- amorphous InGaZnO4, Zn atom (bonded to 5 O; 2.40 Å from the defect) at interstitial H (charge -1; as a hydroxyl; nearest metals Zn at 2.4 Å, Zn at 2.5 Å, Ga at 2.5 Å, Ga at 2.5 Å and In at 2.8 Å): LAK on r²SCAN geometries (remark: such values missed their lab check; a learned potential made the glass; metals trap two of the electrons, and in HSE06 such forms are almost never as stable as charge +1) C_Q (e²qQ/h) of ⁶⁷Zn 15.9 MHz